Q: What does LAK on r2SCAN geometries give for an O atom (bonded to 2 In and 1 Ga; 3.82 Å from the defect) at interstitial H (charge -1; as a hydroxyl; nearest metals Zn at 2.3 Å, Zn at 2.6 Å, In at 2.9 Å, In at 3.0 Å and In at 3.3 Å) in low-density a-InGaZnO4 model with ρ = 5.24 g·cm⁻³ (remark: such values missed their lab check; a learned potential made the glass; metals trap two of the electrons, and in HSE06 such forms are almost never as stable as charge +1)?
A: The quadrupole coupling C_Q of ¹⁷O is 3.85 MHz.